Simulation summary

- AgNiSrGe (P4/nmm): LDA (remark: doubtful: it includes the strain energy of another functional's geometry) heat of formation -0.34 eV atom⁻¹